DFT results

formula & system & functional & remark & result \\
\hline
α-cristobalite SiO$_{2}$(101) surface with 4.9 single silanol groups/nm² & reaction O-SiH3* + tBuOH → O-SiH2(OtBu)* + H2 (co-reactant's ligand exchange; following O-H* + SiH3(NiPr2) → O-SiH3* + HNiPr2; the grafted Si is bonded to one O of the surface), 1.63 nm² cell & HSE06-D3(BJ)//r²SCAN+rVV10 & r2SCAN+rVV10 missed its lab check on barriers; a higher saddle may lie on the way & activation energy from the adsorbed state 1.64 eV; transition state energy E$_{TS}$ referenced to the non-interacting reactants 0.68 eV; reverse activation barrier E$_{a}$,r with respect to the adsorbed products 2.00 eV \\
Si(100)(2×1)-Cl, one Cl atop each dimer atom & etch step F(g) → F (on its neighbour Si), with the surface's Si-Si (the named bond) parted (the first reaction of F• near the Si-Si dimer bond of (*Si)2(*SiCl)SiCl), 1.18 nm² cell & r²SCAN+rVV10 & this method missed its lab check on barriers; a barrierless path may exist; a lower path may exist; another bond may react more easily; its electronic state is in doubt; semilocal DFT tends to lower or remove radicals' barriers; the etchant has already bound at the start; the saddle may be that of another motion & forward activation energy, relative to the initial state (IS) 0.31 eV; apparent activation barrier relative to the separated reactants -2.42 eV; highest overall barrier between any state and a later state on the energy profile 0.31 eV \\